Computed values

When an ordered alloy formed by replacing 1 out of every 8 Ti atoms with Ta in TiN (titanium(III) nitride) (Fm-3m, #225) (neutral Ti7TaN8 cell of symmetry Fm-3m) is calculated with GGA-PBEsol, the mean lattice constant a (of the host's cell) is 4.229 Å.